According to r2SCAN, Rh$_{5}$Ga$_{2}$As (space group #55) has a modulus of elasticity in shear of 75 GPa and a Young's modulus of 200 GPa. According to r²SCAN+rVV10, Ca$_{2}$BiBr (space group #166) has a modulus of elasticity in shear of 15 GPa and a Young's modulus of 38 GPa. According to r²SCAN+rVV10, Sr2BiCl (space group R-3m) has a modulus of elasticity in shear of 14 GPa and a Young's modulus of 35 GPa. At the DD-RSH-CAM with spin-orbit coupling level, Zn$_{2}$SnS$_{4}$ (space group #121) shows a calculated E$_{gap}$ of 3.4 eV. According to r²SCAN+rVV10, vacancy-ordered double perovskite Cs$_{2}$SnCl$_{6}$ (space group #225) has a net spin moment of 0.0 μ_B/atom. At the r2SCAN level, LaRh$_{5}$Si$_{2}$ (space group #71) shows a mean atomic volume of 16 A^3/atom. According to r²SCAN+rVV10, TlLuTe2 (space group R-3m) has a density of 7.99 g/cm³, an energy above the lowest-energy combination of other phases of -50 meV atom⁻¹ and an E$_{coh}$ per atom of 4.14 eV atom⁻¹. When TlLuTe2 (R-3m) is measured, the density is 7.73 g/cm³ (α-NaFeO2 type, X-ray density). At the r²SCAN+rVV10 level, K$_{2}$TiBr$_{6}$ (space group #225) shows a calculated E$_{gap}$ of 1.6 eV. According to r2SCAN, BaAg2Ge2 (space group I4/mmm) has a modulus of elasticity in shear of 35 GPa and a Young's modulus of 89 GPa.